Simulation summary

* PtNiMn2Sb2 in R3m, rhombohedral: DFT (r2SCAN) bulk modulus 114 GPa
* CdCa2Se3 in P3m1, trigonal: r²SCAN+rVV10 bulk modulus 40 GPa
* ReZrSi(10-10) in P-62m, hexagonal: the study of adsorption in HSE06 (starting from r²SCAN's structures) adsorption energy of H by HSE06 -1.323 eV
* NiScLaP2 in P-3m1, trigonal: DFT (r2SCAN) formation energy -1.46 eV per atom
* W7Al8NiO32 in C2, monoclinic: r²SCAN+U (remark: the magnetic order is undecided) magnetic moment 0.00 μB per atom
* SbTeO3Cl in Pnma, orthorhombic, scheme: MBD-FI, parts: layers: HSE06+TS (on r²SCAN+D4's structures) exfoliation energy in HSE06+TS 28.3 meV/Å²
* eta-carbide-type Co3Mo3N(110): r²SCAN+rVV10 surface energy 3.14 J/m²
* Mo7AuBa24O48 in P-1, triclinic: DFT (r2SCAN) volume 16.2 Å³ per atom